Computed values

With r2SCAN+rVV10, we obtain for BaYSe₂ (space group R3m) a mean Bader charge (Ba) of 1.18 e, a mean Bader charge (Y) of 1.82 e and a mean Bader charge (Se) of -1.50 e.